Calculated properties

Calculations on a substitutional Ag impurity at the Bi site (3-fold site) in laitakarite (Bi4Se3) (1 out of 16) with TM (remark: doubtful: it includes the strain energy of another functional's geometry) yield a ΔE_sub of 1.24 eV.
Calculations on Mg5Ni(101) [No. 123] (9.0-Å-thick slab) with r2SCAN (remark: doubtful) yield a density of states N(E) averaged over approximately EF ± 0.2 eV of 0.469 states/eV per atom.
Calculations on a neutral interstitial B atom in YbSi3 [No. 139] (64-atom supercell) with PBEsol yield a density of states N(E) averaged over approximately EF ± 0.4 eV of 0.755 states/eV per atom.
Calculations on CoNi3Cu2(110) [No. 99] (3.5-Å-thick slab) with r2SCAN+rVV10 yield a work function of 4.88 eV.
With r2SCAN, we obtain for a neutral Cu interstitial in Pd3CuO6 [No. 65] (30-atom supercell) a density of states N(E) averaged over approximately EF ± 0.4 eV of 0.306 states/eV per atom.
With PET-OMat-S (machine-learned potential), we obtain for RhAg6Au2 [No. 71] a formation energy from the elements of 0.03 eV atom⁻¹.
With r2SCAN, we obtain for a substitutional Y impurity at the Sr site in Sr2CaAl9 [No. 166] (1 out of 8) a ΔE_sub of -0.60 eV.
Calculations on terbium dodecaboride (TbB12) [No. 225] with HISS (remark: doubtful: the run may have ended in a false, metastable or unconverged electronic or spin state) yield a magnetization M of 0.48 Bohr magnetons per atom.
Calculations on the (010) surface of LaAs2 [P21/c] (13.7 Å film) with rev-vdW-DF2 (remark: doubtful) yield a work function of 3.54 eV.
With r2SCAN+rVV10, we obtain for the (010) face of cobalt phosphosulphide (CoPS) [No. 14] (8.0-Å-thick slab) an electron affinity (EA) of 5.00 eV.
Calculations on SrPt2B [No. 153] with mBEEF yield a density of states N(E) averaged over approximately EF ± 0.4 eV of 0.348 states/eV per atom.
With PBEsol, we obtain for rock-salt TmAs [Fm-3m] a magnetization M of 0.80 Bohr magnetons per atom.
With r2SCAN, we obtain for a substitutional Mg impurity at the Ti site in Ti2NbTa2C5 [No. 166] (1 out of 8) a ΔE_sub of 3.32 eV.
Calculations on K2RuOsO2Cl8 [No. 2] with LDA (remark: doubtful: it includes the strain energy of another functional's geometry) yield a formation energy from the elements of -1.39 eV atom⁻¹.
With r2SCAN+D3(BJ)-ATM, we obtain for a substitutional W impurity at the Al site in copper(II) aluminate spinel (1 out of 16) a density of states N(E) averaged over approximately EF ± 0.4 eV of 0.246 states/eV per atom, a spin polarization ratio near the Fermi energy of -97.33 %, a net magnetic moment of the simulation cell (spin only) of 5 μ_B and a largest atomic spin magnetic moment of 0.502 μ_B.
With r2SCAN+rVV10, we obtain for LaNiGe(11-20) [No. 194] (6.2-Å-thick slab) a surface energy σ of 1.55 J/m^2.
With B3LYP, we obtain for Pb substituting for Sn in Cd2SnSiAs4 [I-4] (1 in 4) a computed widest DOS gap near the Fermi level EF of 0.849 eV and a computed energy gap between occupied and unoccupied states of 0.849 eV.
Calculations on a neutral vacancy on the O sublattice (site 6 of 9) in La2Y3LuO9 [No. 156] (vs. pure elements, 45 atoms/cell) with PBEsol yield a defect formation enthalpy ΔHf of 6.44 eV.
Calculations on a (111) film of Hf2Co6B (about 9 Å thick (on the ordered crystal's own axes), with Ir for the outermost Co) with vdW-DF-cx (remark: doubtful) yield a work function of 5.06 eV.
Calculations on a substitutional Mn impurity at the Ni site in WNiAl2 [No. 225] (25% Mn doping) with SCAN+rVV10 yield a density of states N(E) averaged over approximately EF ± 0.4 eV of 0.691 states/eV per atom, a spin polarization ratio near the Fermi energy of -4.74 % and a largest atomic spin magnetic moment of 3.206 μ_B.
With HSE06, we obtain for a neutral vacancy on the Ag sublattice (3-fold site) in Ag5Hg4P8Cl5 [No. 12] (44-atom supercell) (remark: doubtful: the moment doesn't fit the electron count, so bands are partly filled on this k-mesh) a computed widest DOS gap near the Fermi level EF of 1.962 eV, a computed energy gap between occupied and unoccupied states of 0.000 eV, a net magnetic moment of the simulation cell (spin only) of 0.500 μ_B and a largest atomic spin magnetic moment of 0.040 μ_B.
Calculations on a neutral Al vacancy (site 2 of 4) in ScHf3Al8 [P3m1] (36-atom cell) with HSE06 yield a density of states N(E) averaged over approximately EF ± 0.4 eV of 0.416 states/eV per atom.
Calculations on IrPt4Ni7 [No. 164] with PBEsol yield a density of states N(E) averaged over approximately EF ± 0.4 eV of 1.481 states/eV per atom, a spin polarization ratio near the Fermi energy of -41.81 %, a GH of 115.3 GPa, a VRH Young's modulus of 300.6 GPa, an elastic stiffness c11 of 451.5 GPa and an elastic stiffness c12 of 189.8 GPa.
Calculations on a neutral vacancy on the Ir sublattice in SrMg2Ir4Si4 [No. 121] (33-atom supercell) with mBEEF yield a density of states N(E) averaged over approximately EF ± 0.4 eV of 0.326 states/eV per atom.